Calculated properties

amorphous In-Ga-Zn oxide (In:Ga:Zn = 4:2:3), In atom (bonded to 5 O; to 6 O without the defect; 2.46 Å from the defect) at an O vacancy holding two H (charge +2; as one H on metal and a hydroxyl; the missing O was bonded to 1 In, 1 Ga and 2 Zn; nearest metals Ga at 1.8 Å, Zn at 2.1 Å, In at 2.5 Å, Zn at 2.9 Å and Zn at 3.5 Å) by HSE06 on r2SCAN geometries (remark: such values missed their lab check, which had only other elements; a learned potential made the glass) -> ¹¹⁵In NMR quadrupolar coupling parameter C_Q 286 MHz
amorphous In-Ga-Zn-O (In:Ga:Zn = 2:3:1), In atom (bonded to 5 O at 2.07 to 2.28 Å), defect-free, melt-quenched sample 2 by HSE06 on r2SCAN geometries (remark: such values missed their lab check, which had only other elements; a learned potential made the glass) -> ¹¹⁵In NMR quadrupolar coupling parameter C_Q 248 MHz
amorphous In-Ga-Zn-O (In:Ga:Zn = 5:1:6), In atom (with a share of the trapped electrons; neighbours O at 2.06, 2.13, 2.25 and 2.27 Å; nearest metal Zn at 3.18 Å; 1.96 Å from the defect) at an O vacancy holding one H (charge -1; as H on metal; the missing O was bonded to 1 In, 1 Ga and 1 Zn; nearest metals In at 1.7 Å, In at 2.0 Å, In at 2.3 Å, Zn at 2.3 Å and Zn at 3.7 Å) by DFT-r2SCAN (remark: such values missed their lab check, which had only other elements; a learned potential made the glass; the structure isn't a minimum in HSE06; metals trap two of the electrons, and in HSE06 such forms are almost never as stable as charge +1) -> ¹¹⁵In NMR quadrupolar coupling parameter C_Q 245 MHz, EFG asymmetry parameter η 0.55
amorphous In-Ga-Zn-O (In:Ga:Zn = 3:1:2), In atom (bonded to 5 O; to 4 O without the defect; 3.99 Å from the defect) at an O vacancy holding one H (charge -1; as H on metal; the missing O was bonded to 3 In and 1 Zn; nearest metals Zn at 1.7 Å, In at 2.1 Å, In at 2.4 Å, In at 2.5 Å and In at 3.5 Å) by HSE06 on r2SCAN geometries (remark: such values missed their lab check, which had only other elements; a learned potential made the glass; it may ionize in a larger cell; metals trap two of the electrons, and in HSE06 such forms are almost never as stable as charge +1) -> ¹¹⁵In NMR quadrupolar coupling parameter C_Q -218 MHz
a-InGaZnO4 obtained at a quenching rate of 3 K ps⁻¹, In atom (bonded to 6 O; 3.96 Å from the defect) at interstitial H (charge -1; as H on metal; nearest metals Ga at 1.6 Å, Zn at 1.8 Å, Zn at 2.5 Å, Ga at 2.6 Å and Zn at 2.7 Å) by DFT-r2SCAN (remark: such values missed their lab check, which had only other elements; a learned potential made the glass; usually not the lowest form at this charge) -> ¹¹⁵In NMR quadrupolar coupling parameter C_Q -442 MHz, EFG asymmetry parameter η 0.31
amorphous In-Ga-Zn oxide (In:Ga:Zn = 3:2:1), In atom (bonded to 6 O at 2.11 to 2.57 Å), defect-free, quenched sample 2 by DFT-r2SCAN (remark: such values missed their lab check, which had only other elements; a learned potential made the glass) -> ¹¹⁵In NMR quadrupolar coupling parameter C_Q 283 MHz, EFG asymmetry parameter η 0.11
amorphous indium zinc oxide with an atomic In:Zn ratio of 1:1, In atom (bonded to 5 O at 2.08 to 2.22 Å), defect-free, melt-quenched sample 4 by r2SCAN with semicore states (remark: such values missed their lab check, which had only other elements; a learned potential made the glass) -> ¹¹⁵In NMR quadrupolar coupling parameter C_Q 396 MHz
amorphous In-Ga-Zn-O (In:Ga:Zn = 2:2:1), In atom (bonded to 6 O; 3.41 Å from the defect) at interstitial H (charge +1; as a hydroxyl; nearest metals Ga at 2.3 Å, Ga at 2.5 Å, Ga at 2.5 Å, In at 2.6 Å and Zn at 3.0 Å) by LAK on r2SCAN geometries (remark: such values missed their lab check, which had only other elements; a learned potential made the glass) -> ¹¹⁵In NMR quadrupolar coupling parameter C_Q 155 MHz
amorphous In-Ga oxide (In:Ga = 3:1), In atom (bonded to 6 O; 2.49 Å from the defect) at interstitial H (charge -1; as a hydroxyl; nearest metals In at 2.5 Å, In at 2.5 Å, In at 2.8 Å, In at 3.0 Å and In at 3.1 Å) by HSE06 on r2SCAN geometries (remark: such values missed their lab check, which had only other elements; a learned potential made the glass; it may ionize in a larger cell; metals trap two of the electrons, and in HSE06 such forms are almost never as stable as charge +1; includes a lasting rearrangement of the glass) -> ¹¹⁵In NMR quadrupolar coupling parameter C_Q -211 MHz
a-In2O3, In atom (bonded to 5 O and 1 H; to 6 O without the defect; 1.92 Å from the defect) at an O vacancy holding one H (charge -1; as H on metal; the missing O was bonded to 3 In; nearest metals In at 1.8 Å, In at 1.9 Å, In at 2.2 Å, In at 3.5 Å and In at 3.5 Å) by DFT-r2SCAN (remark: such values missed their lab check, which had only other elements; a learned potential made the glass; it may ionize in a larger cell; metals trap two of the electrons, and in HSE06 such forms are almost never as stable as charge +1) -> ¹¹⁵In NMR quadrupolar coupling parameter C_Q -146 MHz, EFG asymmetry parameter η 0.86
amorphous In-Ga-Zn-O (In:Ga:Zn = 3:1:1), In atom (bonded to 5 O; 3.20 Å from the defect) at an O vacancy holding two H (charge +2; as one H on metal and a hydroxyl; the missing O was bonded to 3 In and 1 Ga; nearest metals Ga at 1.7 Å, In at 2.3 Å, In at 2.6 Å, In at 2.9 Å and In at 3.3 Å) by DFT-r2SCAN (remark: such values missed their lab check, which had only other elements; a learned potential made the glass) -> ¹¹⁵In NMR quadrupolar coupling parameter C_Q 240 MHz, EFG asymmetry parameter η 0.40
amorphous In-Ga-Zn oxide (In:Ga:Zn = 2:1:1), In atom (bonded to 4 O and 2 H; to 6 O without the defect; 2.07 Å from the defect) at an O vacancy holding two H (charge 0; as two H on metals; the missing O was bonded to 2 In and 2 Zn; nearest metals Zn at 2.0 Å, In at 2.1 Å, In at 2.2 Å, Zn at 2.5 Å and Zn at 3.4 Å) by DFT-r2SCAN (remark: such values missed their lab check, which had only other elements; a learned potential made the glass; the sign means little, as η is near 1) -> ¹¹⁵In NMR quadrupolar coupling parameter C_Q 293 MHz, EFG asymmetry parameter η 0.96
amorphous In-Ga-Zn-O (In:Ga:Zn = 10:1:1), In atom (bonded to 5 O at 2.02 to 2.37 Å), defect-free, melt-quenched sample 3 by HSE06 on r2SCAN geometries (remark: such values missed their lab check, which had only other elements; a learned potential made the glass) -> ¹¹⁵In NMR quadrupolar coupling parameter C_Q -355 MHz
amorphous indium gallium oxide with an atomic In:Ga ratio of 1:1, In atom (with a share of the trapped electrons; neighbours O at 2.10, 2.17, 2.40 and 2.64 Å; nearest metal In at 3.02 Å; 4.35 Å from the defect) at interstitial H (charge -1; as a hydroxyl; nearest metals Ga at 2.4 Å, Ga at 2.4 Å, Ga at 2.6 Å, In at 2.9 Å and In at 3.1 Å) by DFT-r2SCAN (remark: such values missed their lab check, which had only other elements; a learned potential made the glass; it may ionize in a larger cell; metals trap two of the electrons, and in HSE06 such forms are almost never as stable as charge +1; includes a lasting rearrangement of the glass) -> ¹¹⁵In NMR quadrupolar coupling parameter C_Q 280 MHz, EFG asymmetry parameter η 0.46
amorphous In-Ga-Zn-O (In:Ga:Zn = 4:1:1), In atom (bonded to 6 O; 3.34 Å from the defect) at an O vacancy (charge +2; the missing O was bonded to 3 In and 1 Ga; nearest metals Ga at 1.6 Å, In at 2.1 Å, In at 2.5 Å, In at 2.8 Å and In at 3.3 Å) by LAK on r2SCAN geometries (remark: such values missed their lab check, which had only other elements; a learned potential made the glass) -> ¹¹⁵In NMR quadrupolar coupling parameter C_Q -80 MHz
amorphous indium gallium oxide with an atomic In:Ga ratio of 2:1, In atom (bonded to 5 O and 1 H; to 6 O without the defect; 1.94 Å from the defect) at an O vacancy holding one H (charge +1; as H on metal; the missing O was bonded to 3 In and 1 Ga; nearest metals In at 2.1 Å, Ga at 2.1 Å, In at 2.4 Å, In at 2.6 Å and In at 3.3 Å) by DFT-r2SCAN (remark: such values missed their lab check, which had only other elements; a learned potential made the glass) -> ¹¹⁵In NMR quadrupolar coupling parameter C_Q -232 MHz, EFG asymmetry parameter η 0.79